β-Ga2O3 (C2/m), Ca on Ga's site next to a vacancy of O, charge +2, spin 1/2, on the Ga site with 4 O at a mean 1.84 Å and the O site with 3 Ga at a mean 1.91 Å, about C1 symmetry, nucleus: Ga with 4 O at 1.82 to 1.85 Å, 3.33 Å from the atom with the most spin; DD-PBE0 on HSE06 geometries (remark: the isotropic part lacks core polarization); A$_{iso}$(⁶⁹Ga): -13.2 MHz; Ga-69 dipolar hyperfine constant A$_{dip}$ (A∥ = A$_{iso}$ + 2A_dip): 0.46 MHz
ZnSe (space group F-43m) doped with 3.4×10²⁰ cm⁻³ I occupying 1.56% of the Se sublattice, regularly spaced neutral dopants, constrained to the pristine r2SCAN cell; r2SCAN (remark: not checked against measurements); mean lattice strain Δa/a on cell relaxation: 0.315 %; dopant lattice expansion coefficient β = (Δa/a)/N: 9.16 Å³; calculated lattice-strain contribution to the doping-induced band gap change: -0.041 eV
TS1 for cleavage of the Si–N bond of Si(NH$_{2}$)$_{3}$–NH$_{2}$ (silicon nitride cluster model) by aqueous H$_{3}$PO$_{4}$, 6 further explicit waters, etchant at 1 mol/L, associative path; at this point: Si-O forms and H transfer; B3LYP-D4/C-PCM; internuclear distance of the scissile Si–N bond to the leaving group: 1.879 angstrom; magnitude of the unstable-mode frequency: 81 cm^-1; length of the forming Si–O bond: 2.491 angstrom; angle θ between the incipient bond and the bond to the leaving group (LG): 172 °
gas-phase oxidative addition TaHCp2 + HF → TaH2Cp2F; ωB97X-D3(BJ); Hirshfeld partial charge on the Ta atom of the first reactant: 0.24 e; length of the fluorine–hydrogen bond that reacts in the second reactant: 0.93 angstrom; Mayer bond order in reactant 2 of the F–H bond involved in the reaction: 0.97; Hirshfeld partial charge on the F atom of the second reactant: -0.22 e
Si-terminated bare CoSi$_{2}$(111) surface (outermost trilayer Si-Co-Si), Mo atom (in Cl2MoO; bonded to O and 2 Cl, and to 3 Si and 2 Co of the surface) of reacted MoOCl4 (split into Cl2MoO (on Co and Si), Cl (on Si) and Cl (on Co and Si)), coverage = 0.91/nm2; r2SCAN+rVV10 (remark: other products may be lower); largest Mo(adsorbate)–Co(surface) bond distance: 2.67 angstrom; height relative to the topmost heavy atom of the surface before adsorption: 1.1 angstrom
alpha-aluminium oxide, H–Y complex ($\mathrm{H_{i}}$–$\mathrm{Y_{Al}}$), charge 0, spin 1/2, about C1 symmetry, nucleus: Y with 6 O at 2.06 to 2.29 Å, part of the defect, 2.78 Å from the atom with the most spin; DD-PBE0 on HSE06 geometries (remark: this charge is never the stable one); ∫(ρ↑ − ρ↓) dV over the atom's Voronoi cell: -0.002 electrons
(01$\bar{1}$2) InF$_{3}$ surface, reaction In(OiPr)2* + F* → In vacancy + InF(OiPr)2(g) at a top In atom (originally bonded to 6 F), 1.17 nm² surface cell; HSE06-D3(BJ)//r2SCAN+rVV10 (remark: not checked against measurements; a state may be metastable); energy to desorb the etch product: 5.16 eV
otherwise H-covered Si(111), band of the Si-H stretch of SiH bonded to two Cl and Si (one mode per cell) at the reacting site after the step SiHCl3(g) → SiHCl2* + Cl* (at two neighbouring top atoms (bare Si and bare Si)), 1.2 nm² cell; r2SCAN+rVV10 (remark: the product may have lower forms); mean bond distance of the stretching bonds: 1.479 angstrom; Cartesian IFC between the bonded atoms in the bond direction: 17.1 eV/Å²
TaB2 (P6/mmm), Cl trapped at a vacancy of B, Cl next to 1 B, including the vacancy's formation, Cl taken from HCl with release of H2, removed B referred to the pure element; RPBE on rescaled r2SCAN geometries (remark: not checked against measurements; the real crystal is probably full of vacancies, unlike this ideal one); E$_{sol}$ (no ZPE): 9.11 eV; solution energy with zero-point vibrational energy (ZPVE) evaluated at the r2SCAN level: 9.12 eV
RhCl(CO)$_{2}$ + SiHCl → Rh(SiHCl$_{2}$)(CO)$_{2}$ (insertion, gas phase); ωB97X-D3(BJ) (remark: an atom bridges the metal and another atom in the product); Rh···Cl separation in the product after cleavage of this bond: 3.79 angstrom; Mayer bond order between the formerly bonded Rh and Cl atoms in the product: 0.03; newly formed Rh–Si bond distance in the product: 2.26 angstrom; Mayer bond order between the newly bonded Rh and Si atoms in the product: 0.86; newly formed Si–Cl bond distance in the product: 2.04 angstrom; Mayer bond order between the newly bonded Si and Cl atoms in the product: 1.17
disilicon dinitride oxide (Cmc2$_{1}$), O–B complex ($\mathrm{O_{N}}$–$\mathrm{B_{Si}}$), ground-state structure at each charge state q; HSE06 (remark: the supercell may bias an open shell's anisotropy; not checked against measurements); defect level E(+1/0) − E$_{v}$, hydrostatic strain with ΔV/V₀ = -1.5%: 0.038 eV; defect level E(+1/0) − E$_{v}$, hydrostatic strain with ΔV/V₀ = +1.5%: 0.006 eV; thermodynamic transition level ε(+1/0) relative to the valence band maximum under -2% biaxial strain in the (001) plane: 0.126 eV; thermodynamic transition level ε(+1/0) relative to the valence band maximum under +2% biaxial strain in the (001) plane: 0.007 eV; ε(+1/0) − E$_{VBM}$ under [100] uniaxial stress at -1% strain: 0.040 eV
In-Ga-O in the amorphous phase (In:Ga at. ratio 1:2), O atom (bonded to 3 Ga; to 1 In and 3 Ga without the defect; 3.83 Å from the defect) at interstitial H (charge -1; as a hydroxyl; nearest metals Ga at 2.5 Å, In at 2.7 Å, Ga at 3.1 Å, In at 3.2 Å and Ga at 3.2 Å); LAK on r2SCAN geometries (remark: such values missed their lab check; a learned potential made the glass; the structure isn't a minimum in HSE06; metals trap two of the electrons, and in HSE06 such forms are almost never as stable as charge +1; includes a lasting rearrangement of the glass); C_Q (e²qQ/h) of ¹⁷O: 3.47 MHz
SH,H-co-terminated Ge(100)-(2×1), one SH and one H per dimer, with same-side placement of every SH in the row, etch step (*Ge)2(*GeH)Ge(SH) + H2O(g) + H2O(g) → (*Ge)(*GeH)Ge(OH)(SH) + *GeH + H2O(g) (H2O breaking the Ge-Ge back bond, with a second H2O as the proton's relay), site Ge with starting Ge–S and Ge–Ge distances of 2.26 and 2.45, 2.46, 2.50 Å, cell 1.28 nm²; ωB97M-V//r2SCAN+rVV10 (remark: not checked against measurements; a better way to the gas may need less); E$_{des}$(product): 0.56 eV
SiH$_{4}$* + Br* → SiH$_{3}$* + HBr* on the Si-terminated (10$\bar{1}$1) surface of hexagonal MoSi$_{2}$; r2SCAN+rVV10//rev-vdW-DF2 (remark: the same calculation in rev-vdW-DF2 missed its lab check; the surface itself rearranges); ΔE‡ from the separately adsorbed reactants: 1.93 eV
bare GaAs(110), C atom (bonded to H and 2 C) of intact adsorbed hexafluoroacetylacetone (enol), coverage 0.74 per nm²; r2SCAN on r2SCAN+rVV10 geometries; ground-state partial charge on C from Bader analysis: 0.04 e; QTAIM charge of C in the presence of the core hole, including the hole's charge: -1.22 e; ΔN$_{Bader}$ of the adsorbate (core-hole state minus ground state, overestimates charge transfer): 0.30
aqueous conversion of [Zn(C6H6NO6)(H2O)2]⁻ (distorted octahedral, singlet, ligand bound by 1 amine N and 3 carboxyl O) to [Zn(C6H6NO6)(H2O)3]⁻ (octahedral, singlet, ligand bound by 1 amine N and 2 carboxyl O), balanced by liquid water; ligand, in any protonation state: nitrilotriacetate; PBE0-D3(BJ)/SMD//B3LYP-D4 with no outer waters (remark: not checked against measurements); standard Gibbs energy change (ΔG°, 25 °C): 24.0 kJ/mol
SiON wet-etch step in which H$_{2}$PO$_{4}$⁻ cleaves the Si-O bond of the model cluster Si(NH$_{2}$)(OH)$_{2}$-OSiH$_{3}$ in water, 1 M etchant, 3 more waters treated explicitly, associative channel; ωB97M-V/SMD//B3LYP-D4 (remark: this method missed its lab check); Gibbs free energy of the reactant complex relative to the separated reactants at 25 °C: 15.5 kJ/mol; ΔG‡(TS1) vs. separated reactants (Si–O formation + H transfer, 25 °C): 29.5 kJ/mol; G(adduct intermediate) − G(separated reactants) at 25 °C: -34.6 kJ/mol; free energy of the second transition state (Si–O bond breaking and hydrogen transfer) with respect to the isolated reactants at 25 °C: 39.8 kJ/mol; ΔG of the product complex vs. separated reactants (25 °C): 30.8 kJ/mol
gallium mononitride (P6$_{3}$mc), Ga PKA, wz, primary knock-on atom with 4 N neighbours, 192 atoms, T = 0 K, launched along [0.78 0.11 -0.89 -1], 52° off a bond, passing 1.1 Å from the Ga atom 4.4 Å downrange, one run at E$_{PKA}$ = 29.7 eV; r2SCAN molecular dynamics; PE at 58.24 fs, referenced to the perfect lattice: 18.40 eV; PE at 86.42 fs, referenced to the perfect lattice: 22.84 eV; PE at 131.15 fs, referenced to the perfect lattice: 21.90 eV; PE at 193.09 fs, referenced to the perfect lattice: 18.90 eV; PE at 288.91 fs, referenced to the perfect lattice: 17.77 eV; PE at 436.28 fs, referenced to the perfect lattice: 17.55 eV
wurtzite-type GaN with magnesium substituted on 8.33% and titanium on 8.33% of the cation sites, (0001) film, 0% biaxial strain, Ga$_{40}$Mg$_{4}$Ti$_{4}$N$_{48}$ SQS cell, homogeneous polarization switching via the h-BN-like structure; r2SCAN+rVV10 (remark: this method missed its lab check; real films switch at far lower fields); forward-switching intrinsic E$_{c}$, from the steepest gradient of the energy–polarization path: 36.0 MV/cm; intrinsic coercive field for backward switching, from the steepest slope of the energy path: 34.6 MV/cm
N(CH$_{3}$)$_{2}$ elimination from Mo((CH$_{3}$)$_{3}$CN)2(N(CH$_{3}$)$_{2}$)2* to Mo((CH$_{3}$)$_{3}$CN)2(N(CH$_{3}$)$_{2}$)* + N(CH$_{3}$)$_{2}$* on Mo(321) with a CH$_{3}$ precoverage of 5.4 per nm², surface cell area 1.67 nm²; rev-vdW-DF2 (remark: this method missed its lab check on clean surfaces' barriers; the layer rearranges into a higher form than its reference, and a lower one may exist; an adsorbed state may be short-lived; the barrier may be far too high, as the path may not begin at the reactant's lowest pose; the saddle has no imaginary mode on a rigid slab; the search may have missed a lower arrangement of the layer); E$_{a}$ from the adsorbed reactant: 0.82 eV
Zr-N bond-breaking reaction in wet etching of an oxidized zirconium nitride surface (modeled as the cluster ZrF$_{3}$-NHZr(OH)$_{3}$) by aqueous OH⁻, hydrolytic pathway, 1 M etchant, 3 added explicit waters; PBE0-D3(BJ)/SMD//B3LYP-D4 (remark: this method missed its lab check; includes the metal's uptake of water; the metal may hold too few waters; forms with a further bridge, which can be much lower, were left out); Gibbs free energy of the reactant complex relative to the separated reactants at 25 °C: -194.5 kJ/mol
amorphous Si3N4 with 4.3 F and 4.3 NH per nm², etch step (*N)2SiF2 + Cl(g) → (*N)SiClF2 + *N• (Cl• breaking the Si-N back bond, from the Si side; once the site has reacted with 1 HF), initial bond lengths at one Si site: Si–F 1.58 and 1.58 Å, Si–N 1.73 and 1.74 Å, cell area 1.16 nm²; rev-vdW-DF2//r2SCAN+rVV10 (remark: not checked against measurements; one patch of a glass that a learned potential made; one site of one small amorphous model; the surface is metastable, as it has a lower form; without the halogen atom's spin-orbit coupling); E$_{ads}$ before reaction (negative = bound): -1.04 eV; reaction energy relative to the separated reactants, at the most favorable site found: -0.77 eV
bond scission of adsorbed CH$_{3}$C(CH$_{2}$)$_{2}$NH$_{2}$ that gives CH$_{3}$C(CH)(CH$_{2}$)NH$_{2}$* and H* on platinum (111); rev-vdW-DF2; length of the breaking C-H bond in the transition state: 1.62 angstrom; ν$_{imag}$ of the transition state (magnitude, slab frozen): 832 cm^-1; q$_{Bader}$(ads) at the TS: 0.14 e; zero-point energy contribution to the forward activation barrier: -0.16 eV
magnesium monoxide (Fm$\bar{3}$m), Mg-site Tc, μ$_{tot}$(q = +1) = 2 μB, μ$_{tot}$(q = 0) = 1 μB; r2SCAN + one-dimensional multiphonon theory with HSE06 coupling (remark: the carrier changes its orbital on the way; from an extrapolated curve; other routes probably dominate; such values missed their lab check badly, and real capture can be far faster); electron-capture cross section of the +1 charge state at 300 K, direct multiphonon process: 3.1e-23 cm²